Simulation summary

Crystal  Symmetry  Case  experiment  Method  Remark  Energy of formation [eV/atom]
InGaAs2  Cm  Cm order with 39% unlike pairs  -  PBEsol  -  -0.24
ZrPtS₂Se₂  C2/m  -  -  PBE  doubtful: it includes the strain energy of another functional's geometry  -0.84
Ba₂SnTiO₆  Fm3̄m  -  -  r2SCAN  -  -2.96
ordered CoGe₀.₁₂₅Si₀.₈₇₅  R3  -  -  SevenNet-l3i5 (machine-learned potential)  -  -0.58
Tb₂CoGa₈  P4/mmm  -  -  PBE  -  -0.49
paraelectric LiNbO₃  R3̄c  -  LiNbO3 (R3c): formation enthalpy -1338 kJ/mol  PBE  -  -2.47
Hf₂ZrC₃  Immm  -  -  PBEsol  -  -1.00
BiFeO₂F₂  C2/c  -  -  PBE+U  -  -2.16